Simulation summary

the reaction HF + Si(NH₂)₃(OSiH₃) → SiF(NH₂)₃ + SiH₃(OH) in aqueous solution (undissociated molecules at 1 mol/L in pure water, no explicit solvent) was studied in DLPNO-CCSD(T)/CBS//B3LYP-D4 plus ωB97M-V/SMD solvation (remark: checked against only a few measurements; the continuum hydrates HF too weakly), where its Gibbs energy of reaction at 25 °C equals -36.2 kJ/mol.
Within r2SCAN+rVV10//rev-vdW-DF2, the bond-breaking step BI₃* → BI₂* + I* on boron-precovered molybdenum (110), 23.2 B nm⁻² (1.12 nm² cell) (remark: the same calculation in rev-vdW-DF2 missed its lab check on clean surfaces' barriers; an adsorbed state may be short-lived) is found to have an activation barrier from the adsorbed reactant of 0.08 eV.
an isolated slab with 6 metal-atom layers built from bulk P42/nmc Hf₀.₅Zr₀.₅O₂ in the (110) orientation (indexed on a 3.6 × 3.6 × 5.2 Å cell, Hf and Zr in alternate planes, with 1 HF taken up on each face per 26 Å² cell) was studied in r2SCAN+rVV10 (remark: not checked against measurements; it may have no barrier to the lower form; only metastable), where its mean bond length in cation layer 1 (counted from the surface, mean of both faces) equals 2.114 Å, its mean bond length in cation layer 2 (counted from the surface, mean of both faces) equals 2.170 Å and its mean bond length in cation layer 3 (counted from the surface, mean of both faces) equals 2.151 Å.
the gas-phase dissociative electron attachment e⁻ + RhCp(PF3) → RhCp + PF3⁻ was studied in ωB97M-V//ωB97X-D3(BJ) (remark: not checked against measurements; a ground state's spin is unsure), where its thermochemical threshold energy at 0 K equals 2.12 eV.
Within ωB97M-V//ωB97X-D3(BJ), the gas-phase dissociation WF5(OSiMe3)⁻ → WF5 + OSiMe3⁻ (remark: not checked against measurements) is found to have a dissociation energy at 0 K of 4.28 eV.
a regular Si-N bond near the interface of nitrided SiO2 on 4H-SiC(11-20) (0.8 Å into the 4H-SiC from interface 1, total charge 0, reaction: among the atoms of Si-N + HF, a step that breaks F-H and forms Si-F and N-H) was studied in r2SCAN (remark: one path at one site in one model; not checked against measurements), where its reaction energy (final less initial state) equals 0.45 eV.
A C atom (in C8H10O2Ru; bonded to 3 H and C; one of 2 alike) of the adsorbed product of the step Ru(dmbd)(CO)3 → Ru(dmbd)(CO)2* + CO* (dmbd = 2,3-dimethylbutadiene) on clean Rh(111) surface (coverage 1.01 per nm²) was studied in r2SCAN ΔSCF on r2SCAN+rVV10 geometries (remark: not checked against measurements; the product may have lower forms; a charge-transfer final state, so the main line may lie higher), where its core-level C 1s binding-energy shift (relative to C bonded to 3 H and C in gaseous Ru(dmbd)(CO)3, after adding the adsorbate-free surface's work function) equals -1.47 eV and its final-state (screening) part of the C 1s shift (relative to C bonded to 3 H and C in gaseous Ru(dmbd)(CO)3, after adding the adsorbate-free surface's work function) equals -1.54 eV.
The band of the Ge-H stretch of GeH bonded to two Ge (one mode per cell) at the reacting site after the step GeH3* → GeH* + H2(g) (at the two atoms of one dimer (Ge-GeH3 and Ge-H)) on Ge(001)-(2×1) slab with the remaining surface sites passivated by hydrogen (2.6 nm² cell) was studied in r2SCAN+rVV10 (remark: the product may have lower forms), where its harmonic wavenumber equals 1812 cm-1, its anharmonic wavenumber (Morse estimate) equals 1730 cm-1 and its harmonic wavenumber with D in place of H equals 1290 cm-1.
H₂O₂ on the rutile TiO₂ (110) surface, bare (coverage 0.87 per nm², intact) was studied in r2SCAN+rVV10, where its net Bader charge on the adsorbate equals 0.04 e and its vacuum level shift on adsorption equals -0.41 eV.
Within ωB97M-V//r2SCAN+rVV10, the etch reaction HfF4(s) + 2 PEt3(g) → HfF4(PEt3)2(g) of bulk HfF4 [C2/c] (remark: only r2SCAN+rVV10 has a lab check's verdict) is found to have an overall reaction energy per atom removed of 0.87 eV.
An In atom (bonded to 5 O and 1 H; to 6 O without the defect; 2.02 Å from the defect) at an O vacancy holding two H (charge 0; as two H on metals; the missing O was bonded to 4 In; nearest metals In at 1.9 Å, In at 2.4 Å, In at 2.6 Å, In at 3.5 Å and In at 3.6 Å) in amorphous indium gallium zinc oxide with an atomic ratio of In:Ga:Zn = 2:1:1 was studied in LAK on r2SCAN geometries (remark: such values missed their lab check, which had only other elements; a learned potential made the glass; includes a lasting rearrangement of the glass), where its quadrupole coupling C_Q of ¹¹⁵In equals 127 MHz.
Within DD-r2SCAN + one-dimensional multiphonon theory with HSE06 coupling, an interstitial H atom in baddeleyite-type hafnia (net spin 1 μB at charge 0 and 0 μB at charge -1) (remark: one charge is never the lowest (negative U); the host also self-traps holes; other routes probably dominate; near or past the s-wave limit, so it only shows fast capture; depends on where the coupling is taken; such values missed their lab check badly, and real capture can be far faster) is found to have a direct multiphonon capture cross-section at 300 K (hole capture at charge -1) of 2.9e-18 cm².